formula, symmetry, system, method, remark, result
a-Ga-Zn-O (cation ratio Ga:Zn = 1:2), -, "Zn atom (bonded to 4 O; 3.62 Å from the defect) at an O vacancy (charge +2; the missing O was bonded to 4 Zn; nearest metals Zn at 1.9 Å, Zn at 2.1 Å, Zn at 2.4 Å, Zn at 3.0 Å and Zn at 3.3 Å)", DFT (r2SCAN), such values missed their lab check; a learned potential made the glass, ⁶⁷Zn quadrupolar coupling constant C_Q 16.1 MHz; electric-field-gradient (EFG) asymmetry η 0.86
amorphous InGaZnO_x (In/Ga/Zn molar ratio 2/1/1), -, "Zn atom (bonded to 4 O; to 5 O without the defect; 3.56 Å from the defect) at an O vacancy holding one H (charge -1; as H on metal; the missing O was bonded to 2 In and 1 Ga; nearest metals In at 2.0 Å, In at 2.1 Å, Ga at 2.1 Å, Zn at 2.7 Å and Zn at 3.2 Å)", HSE06 on r2SCAN geometries, "such values missed their lab check; a learned potential made the glass; it may ionize in a larger cell; metals trap two of the electrons, and in HSE06 such forms are almost never as stable as charge +1", ⁶⁷Zn quadrupolar coupling constant C_Q 38.7 MHz
adsorbate-free (100) surface of Si₀.₅Ge₀.₅ with p(2×2)-ordered tilted dimers, -, "O atom (in O3Ru; bonded to Ru, and to Si of the surface) of reacted RuO4 (split into ORu (on Ge and Si), 2 × O (on Ge and Si) and O (on Si)), coverage 0.82 × 10¹⁴ cm⁻²", PBEsol ΔSCF on r2SCAN+rVV10 geometries, not checked against measurements; one random arrangement of the alloy; other products may be lower, O 1s binding energy shift relative to O bonded to Ru in gas-phase RuO₄ -5.06 eV
TaN, P-62m, "V on Ta's site, the lowest of the inequivalent sites", RPBE on r2SCAN geometries, not checked against measurements; may not be converged with the cell's size, solution energy of V relative to bulk V and bulk Ta 0.34 eV
α-Ga2O3 (R-3c) with Ge on 3.12% of the Ga sites (1.3×10²¹ cm⁻³), -, "periodic array of neutral dopants, at the undoped r2SCAN lattice, no spin-orbit coupling", LAK on r2SCAN geometries, not checked against measurements, "rms electron–defect scattering matrix element of the dopant multiplied by supercell volume Ω, for q = 0.70 Å⁻¹ at 1.31 eV from the conduction band edge 62 eV Å³"
Pca2₁ ZrO₂ with 6.25% Y on cation sites and 3.12% H on anion sites, -, "unstressed, disorder represented by a single Zr₃₀Y₂O₆₂H₂ quasirandom cell", r2SCAN+rVV10, not checked against measurements, "Hill average of the bulk modulus, K_H 206 GPa; Hill-averaged shear modulus 104 GPa"
MoI adsorbed on Si-terminated Mo3Si(110) precovered with 11.8 Si per nm², -, 1.35 nm² cell, r2SCAN+rVV10//rev-vdW-DF2, the same calculation in rev-vdW-DF2 missed its lab check on clean surfaces; the surface itself rearranges, "reaction energy of formation from solid molybdenum, gaseous HI and gaseous H₂ -1.51 eV; E_ads − E_ads(clean surface), positive if weaker -0.49 eV"
β-Ga₂O₃, No. 12, "Bi_Ga, Ga sublattice position coordinated by 6 O atoms, mean separation 2.00 Å, total spin magnetization 1 μB (charge state +1), 0 μB (charge state 0)", DD-r2SCAN, "such barriers missed their lab check, and real ones can be far lower", classical barrier for electron capture at charge state +1 (configuration-coordinate diagram) 0.68 eV; electron capture barrier from Marcus theory (initial charge state +1) 0.71 eV
reaction Ru(cod)(CO)3* + O* → Ru(CO)3* + cyclo[CH(O)CH2CH2CHCHCH2CH2CH]* on Ru(0001) precovered with 7.5 O per nm², -, "1.59 nm² cell, cod: 1,5-cyclooctadiene", optB88-vdW//rev-vdW-DF2, "the same calculation in rev-vdW-DF2 missed its lab check on clean surfaces' barriers; the barrier may be far too high, as the path may not begin at the reactant's lowest pose; the path's real top is probably higher; only an estimate, as no saddle converged; the clean surface's cell may differ in width; the clean surface's value is doubtful", "ΔE_a,app (covered − clean), with gas-phase reference states 1.60 eV"
AsB, No. 216, "Au_B at the B core of the 90° Shockley partial dislocation, Burgers vector 1/6⟨112⟩, line along ⟨110⟩, glide plane (111), core structure: glide set, with the double-period reconstruction, one defect per 13.5 Å of line", DFT (r2SCAN), -, "Au nearest-neighbour distance at the dislocation core (q = 0) 2.38 Å; net atomic charge of Au at the dislocation core from Löwdin population analysis, charge state 0 0.73 e; core-centre distance of the minimum-energy site, charge 0 2.6 Å; excess Voronoi volume of its most stable site in the clean dislocation core, for charge state 0 7.9 %"
amorphous InGaZnO_x (In/Ga/Zn molar ratio 3/1/1), -, "O atom (bonded to 2 In and 2 Ga; 2.80 Å from the defect) at an O vacancy (charge +2; the missing O was bonded to 1 In and 2 Ga; nearest metals Ga at 2.1 Å, Ga at 2.2 Å, In at 2.8 Å, In at 3.4 Å and In at 3.5 Å)", LAK on r2SCAN geometries, such values missed their lab check; a learned potential made the glass, ¹⁷O quadrupole coupling constant (C_Q) 2.48 MHz
reaction Ir(CH2CHCHCH2)(Cp)* → Ir(CH2CHCHCH2)* + (Cp)* on Ir(211) precovered with 7.7 O per nm², -, supercell area of 1.82 nm², rev-vdW-DF2, "the barrier may be too high, as the path starts above the reactants' lowest state; DFT didn't follow the whole path", "d_TS(Ir-C), breaking bond 2.16 Å; imaginary frequency of the transition state (magnitude, rigid slab) 122 cm⁻¹; q_Bader(ads) at the TS 0.21 e; ZPE correction to the forward barrier -0.09 eV"
diamond cubic Si, No. 227, "Au_Si–S_Si pair, total spin moment of 2 μB in the +1 charge state and 1 μB in the 0 charge state", DFT (r2SCAN), the spin is unsure; such values missed their lab check, "E_rel (q = +1, from the q = 0 geometry) 0.14 eV; S_HR in charge state +1, from the geometry of charge state 0 9.2; ħΩ (charge +1, +1/0 configuration coordinate) 15 meV; E_rel (q = 0, from the q = +1 geometry) 0.11 eV; S_HR in charge state 0, from the geometry of charge state +1 7.3; ħΩ (charge 0, +1/0 configuration coordinate) 15 meV"
"MgZnO₂ (Pmc2₁) with 3.12% Al on the Mg site, 6.6×10²⁰ Al atoms/cm³", -, "ordered alloy phase, periodic dopants in the neutral charge state, undoped r2SCAN lattice vectors, spin-orbit effects omitted", LAK on r2SCAN geometries, not checked against measurements, "rms electron–defect scattering matrix element of the dopant multiplied by supercell volume Ω, for q = 0.56 Å⁻¹ at 0.78 eV from the conduction band edge 57 eV Å³"
gaseous Cu(cod)I, -, "cod: 1,5-cyclooctadiene", ωB97X-D3(BJ), -, dipole moment μ 8.40 D
Sc–O bond cleavage in the scandium silicate cluster model Sc(OH)₂(H₂O)–OSi(OH)₃ by aqueous H₂O₂ with the reagent's O–O bond left intact, -, "microsolvated by 3 extra waters, 1 mol/L etchant, metal binds the entering ligand first", LC-ωPBE-D3(BJ)/SMD//B3LYP-D4, "this method missed its lab check; the metal has fewer neighbors than in many solids, so may react far more easily than its film; the metal may hold too few waters; ωB97M-V's barriers on metals are below measured ones; forms with a further bridge, which can be much lower, were left out", ΔG‡ at 25 °C (maximum rise in G from the reactants or any prior on- or off-path minimum) 47.2 kJ mol⁻¹; log10 of the reaction rate per bond in 1/s from the Eyring equation at 25 °C with 1 M etchant 4.5
the gas-phase ligand exchange Sn(C2H5)(CH3)3 + Zn(C2H5)2 → Sn(C2H5)2(CH3)2 + Zn(C2H5)(CH3), -, -, PBE0-D3(BJ)//ωB97X-D3(BJ), not checked against measurements, ΔH_rxn at 298 K -8.4 kJ mol⁻¹
bare β-Si3N4(0001), -, "C atom (bonded to H and 2 C; one of 4 alike) of intact adsorbed ZrCp(NMe2)3, coverage 0.67 per nm²", r2SCAN ΔSCF on r2SCAN+rVV10 geometries, "its lab check passed, but had no case like this; the surface is metastable, as it has a lower form; partly dissociated, with a bond stretched by over 18%", "C 1s BE (vs. E_vac of the adsorbate-free surface, one-point calibration to experiment) 289.04 eV"
palladium silicide (Pd₂Si), No. 189, "Fe₂P-type, uniaxial tension along [101̄0], other stress components relaxed", DFT (PBEsol), -, "σ_true (tension, ε = 1%) 1.15 GPa; σ_true (tension, ε = 2.5%) 2.83 GPa"
Mo, No. 229, "interstitial-interstitial B–C complex, 108-site cell, pair separation 1.64 Å, 3 common host neighbours, B with 6 and C with 6 Mo neighbours", DFT (r2SCAN), -, relaxation volume difference ΔΩ_rel (pair minus sum of isolated defects) -2.1 Å³; maximum displacement d_max of the host atoms 0.88 Å; partial charge on boron from Bader analysis -0.34 e; d_min(B-Mo) 2.06 Å; partial charge on carbon from Bader analysis -1.65 e; d_min(C-Mo) 2.04 Å
amorphous InGaZnO_x (In/Ga/Zn molar ratio 2/1/2), -, "Zn atom (bonded to 4 O; 2.75 Å from the defect) at an O vacancy (charge +2; the missing O was bonded to 3 In and 1 Zn; nearest metals Zn at 2.0 Å, In at 2.2 Å, In at 2.6 Å, Zn at 2.8 Å and In at 3.2 Å)", DFT (r2SCAN), such values missed their lab check; a learned potential made the glass, ⁶⁷Zn quadrupolar coupling constant C_Q -26.5 MHz; electric-field-gradient (EFG) asymmetry η 0.80
short-circuited Mo(110)/wurtzite Al₀.₆₇Sc₀.₃₃N(0001)/Mo(110) capacitor, -, "8 cation planes thick, ordered alloy with zigzag chains of the rarer cation, bcc Mo strained to fit the film, abrupt single-domain model, with 1/3 H added for each outermost cation at its top interface, at the top electrode", r2SCAN+rVV10, this method missed its lab check; includes any change in the interface's bonding, electron barrier change ΔΦ_n upon polarization switching (away from the electrode minus toward it) -0.30 eV; effective screening length of the metal–ferroelectric interface -0.012 Å
"aqueous conversion of [VCl2(OH)2(H2O)2]⁻ (octahedral, triplet) to [VCl2(OH)2(H2O)]⁻ (trigonal bipyramidal, triplet)", -, balanced with H2O(l), r2SCAN-D4/SMD//B3LYP-D4 with no outer waters, not checked against measurements, standard-state Gibbs free energy change (25 °C) -8.8 kJ mol⁻¹
gas-phase ion-pair formation e⁻ + Sc(NMe2)2(OH) → Sc(NMe2)2⁺ + OH⁻ + e⁻, -, -, r2SCAN-D4//ωB97X-D3(BJ), not checked against measurements, thermochemical reaction threshold ΔE(0 K) 9.01 eV